| compound | space group | case | method | remark | result |
|---|---|---|---|---|---|
| Al5 Co2 Ni2 Ru1 | P4mm | uniaxial strain ∥ [001]: -3% | SevenNet-l3i5 (machine-learned potential) | - | strain energy 4.974 meV atom⁻¹; axial stress under uniaxial loading (tensile positive) -4.500 GPa |
| Al2 Cu1 I1 S3 | Cm | uniaxial strain ∥ [100]: +3% | DFT (r2SCAN) | - | strain energy 5.005 meV atom⁻¹; axial stress under uniaxial loading (tensile positive) 2.374 GPa |
| Co1 Fe5 Ni1 | Cm | ε_biax = -1.5% in the (100) plane | MEAM (force field) | - | strain energy 3.093 meV atom⁻¹; mean in-plane stress σ∥ (positive = tensile) -2.656 GPa |
| P | R3̄m | uniaxial strain ∥ [0001]: +1.2% | vdW-DF2 | - | strain energy 0.184 meV atom⁻¹; axial stress under uniaxial loading (tensile positive) 0.196 GPa |
| Al3 O2 S1 Y9 | P3̄m1 | uniaxial strain ∥ [0001]: -0.75% | PET-OMat-S (machine-learned potential) | - | strain energy 0.367 meV atom⁻¹; axial stress under uniaxial loading (tensile positive) -0.688 GPa |
| Ag6SnSO8 | I41/amd | +1% biaxial strain in the (110) plane | DFT-PBEsol | - | strain energy 0.598 meV atom⁻¹; mean in-plane stress σ∥ (positive = tensile) 0.819 GPa |
| Pd5Ag2Te | I4mm | -2.4% uniaxial strain along [001] | SevenNet-0 (machine-learned potential) | - | strain energy 2.178 meV atom⁻¹; axial stress under uniaxial loading (tensile positive) -1.769 GPa |
| In3 Pd2 Pt1 Ti3 | P6̄2m | uniaxial strain ∥ [0001]: +3.6% | DFT (r2SCAN) | doubtful | strain energy 6.697 meV atom⁻¹ |
| In2AgAu3Sn3 | P3m1 | +4.5% shear strain between [11-20] and [0001] | SevenNet-0 (machine-learned potential) | - | strain energy 0.771 meV atom⁻¹; τ_shear 0.239 GPa |
| Fe4 Ga3 Zn1 | R3̄m | uniaxial strain ∥ [11̄00]: -0.8% | PET-OMat-S (machine-learned potential) | - | strain energy -8.132 meV atom⁻¹; axial stress under uniaxial loading (tensile positive) 3.526 GPa |
| ordered Al₀.₂₅In₀.₁₂₅Ga₀.₆₂₅As₀.₈₇₅Sb₀.₁₂₅ | Pm | uniaxial strain ∥ [001]: -0.5% | DFT (r2SCAN) | - | strain energy 0.237 meV atom⁻¹; axial stress under uniaxial loading (tensile positive) -0.593 GPa |
| ordered LuSc₃Sb₀.₅As₃.₅ | Imm2 | uniaxial strain ∥ [010]: -1% | DFT (r2SCAN) | - | strain energy 1.239 meV atom⁻¹; axial stress under uniaxial loading (tensile positive) -1.853 GPa |
| SrScAg2Ga2 | P-3m1 | +2.25% uniaxial strain along [0001], other dimensions held | SevenNet-0 (machine-learned potential) | - | strain energy 1.948 meV atom⁻¹; axial stress under uniaxial loading (tensile positive) 1.174 GPa |
| ordered Zr₀.₅Hf₀.₅SeTe | P2/m | uniaxial strain ∥ [100]: +1.5% | DFT (LDA) | - | strain energy 0.835 meV atom⁻¹; axial stress under uniaxial loading (tensile positive) 0.614 GPa |
| ilmenite-type ZnGeO₃ | R3̄ | +4.5% [11̄00]/[0001] shear strain | DFT (r2SCAN) | - | strain energy 2.072 meV atom⁻¹; τ_shear 1.552 GPa |
| Ba2Cu4Sn3Bi | P-4m2 | -1% biaxial strain in the (100) plane | DFT (r2SCAN) | - | strain energy 1.559 meV atom⁻¹; mean in-plane stress σ∥ (positive = tensile) -1.032 GPa |
| SrLaAgSe3 | C2/m | +0.75% biaxial strain in the (010) plane | DFT-PBEsol | - | strain energy 0.727 meV atom⁻¹; mean in-plane stress σ∥ (positive = tensile) 0.590 GPa |
| ordered Ga₀.₈Al₀.₂As₀.₆Sb₀.₄ | Imm2 | ε_biax = +0.75% in the (100) plane | DFT-PBEsol | - | strain energy 1.038 meV atom⁻¹; mean in-plane stress σ∥ (positive = tensile) 0.971 GPa |
| Pd3 Si4 | R3̄m | ε_biax = -2.4% in the (0001) plane | PET-MAD-S 1.6 (machine-learned potential) | - | strain energy 11.49 meV atom⁻¹; mean in-plane stress σ∥ (positive = tensile) -5.056 GPa |
| TiPdAu | I4mm | -1% uniaxial strain along [110] | SevenNet-l3i5 (machine-learned potential) | - | strain energy 0.760 meV atom⁻¹; axial stress under uniaxial loading (tensile positive) -1.524 GPa |
| TaNbPd6 | P-6m2 | +1% biaxial strain in the (11-20) plane | PET-MAD-S 1.6 (machine-learned potential) | - | strain energy 3.075 meV atom⁻¹; mean in-plane stress σ∥ (positive = tensile) 3.157 GPa |
| Co1 Ga5 U1 | P4/mmm | uniaxial strain ∥ [001]: +2% | PET-OMat-S (machine-learned potential) | - | strain energy 2.885 meV atom⁻¹; axial stress under uniaxial loading (tensile positive) 2.548 GPa |
| U4Ir4TlIn | P4/m | +2.25% biaxial strain in the (001) plane, other dimensions held | DFT (r2SCAN) | doubtful | strain energy 18.32 meV atom⁻¹; mean in-plane stress σ∥ (positive = tensile) 5.803 GPa |
| Zn3Ga2Se6 | R3 | +2% biaxial strain in the (10-10) plane, other dimensions held | PET-MAD-S 1.6 (machine-learned potential) | - | strain energy 6.239 meV atom⁻¹; mean in-plane stress σ∥ (positive = tensile) 2.003 GPa |